DFT results

Compound  Space group  Theory  Remark  Volumetric mass density [g/cm3]
Pt3Pd4La2  Fmmm, #69  DFT-r2SCAN  -  12.6
AlGa4Mg2Ba  R-3m, #166  DFT-r2SCAN  elastically unstable  4.51
SnCo2Sc8  C2/m, #12  DFT-r2SCAN  elastically unstable  4.19
Ir2Rh7La3  R-3m, #166  DFT-r2SCAN  -  11.6